Calculated properties

Crystal; Space group; Functional; Remark; ΔEf [eV/atom]
Al5P3Sb2; R3m; PBE+D3(BJ); doubtful: it includes the strain energy of another functional's geometry; -0.29
NiPt5GeSi5; Pm; AM05; doubtful: it includes the strain energy of another functional's geometry; -0.60
Au2Ge2S5; P-3m1; DFT (r2SCAN); doubtful: it includes the strain energy of another functional's geometry; 0.05
NbTa3O8; Cm; DFT (PBE); doubtful: it includes the strain energy of another functional's geometry; -2.57